Compound, System, Theory, Remark, Result
amorphous In-Zn-O with In:Zn = 1:3, "O atom (bonded to 4 Zn; 3.40 Å from the defect) at an O vacancy (charge 0; the missing O was bonded to 2 In and 2 Zn; nearest metals Zn at 1.8 Å, In at 2.2 Å, In at 2.2 Å, Zn at 2.4 Å and Zn at 3.1 Å)", r2SCAN, such values missed their lab check; a learned potential made the glass; it may ionize in a larger cell, ¹⁷O C_Q -2.64 MHz; EFG tensor asymmetry 0.52
corundum (aluminum oxide), "F–F complex (F_{O}–F_{O}), charge -1, spin 1/2, about C1 symmetry, nucleus: O with 4 Al at 1.84 to 2.07 Å, 2.98 Å from the atom with the most spin", HSE06, this charge is never the stable one, site-projected net spin of p character (PAW sphere) 0.038 electrons
reaction H2O2* → 2 OH* on Rh(111) precovered with 2.5 Me-amd per nm², "1.57 nm² cell, Me-amd: N,N'-dimethylacetamidinate", rev-vdW-DF2, this method missed its lab check on clean surfaces' barriers; any barrier to entering the layer is left out, "Ea,app (from the gas-phase reactant) -0.80 eV"
4H-silicon carbide, "As–Cl complex (As_{Si}–Cl_{C}), 4H polytype, charge +1, spin 1/2, on the hexagonal site of C and the hexagonal site of Si, about Cs symmetry, nucleus: Si with 4 C at 1.88 to 1.90 Å, 2.65 Å from the atom with the most spin, mean of 2 alike", r²SCAN on HSE06 geometries, the isotropic part lacks core polarization, isotropic part of the ²⁹Si hyperfine tensor -23.3 MHz; b(²⁹Si) (A∥ = a + 2b) -1.06 MHz